Calculations on sulfur diffusing through bulk iridium with RPBE (remark: the same calculation in r2SCAN missed its lab check) yield an energy of the substitutional S above the most stable state of S there of 0.00 eV and an energy of the pair of substitutional S and a vacancy on Ir sites above the most stable state of S there of 0.80 eV.